SiO₂/Si(001) (model 3), Si dangling bond (backed by three O) (charge +1; 3.3 Å into the amorphous SiO2 from the interface; nearest its centre are Si at 0.0 Å, O at 1.5 Å and O at 1.6 Å) in a stack
functional: PBEsol on HSE06 geometries
remark: atoms' shifts narrowly missed their lab check; one small model of the interface
defect-induced initial-state Si 2p core-level shift for one atom 0.0 Å from the defect center: 2.97 eV
defect-induced initial-state O 1s core-level shift for one atom 1.5 Å from the defect center: 2.23 eV
defect-induced initial-state O 1s binding-energy shift averaged over 2 atoms 1.6 Å from the defect center: 2.28 eV
defect-induced initial-state Si 2p core-level shift for one atom 3.0 Å from the defect center: 1.15 eV
change in Si 2p binding energy on introducing the defect (initial-state model, single atom, lower in value of 2 kinds of site 3.2 Å from the defect centre): 0.98 eV
defect-induced ΔEB(Si 2p) (initial state, one atom 3.2 Å from the defect center, higher of 2 distinct values there): 1.16 eV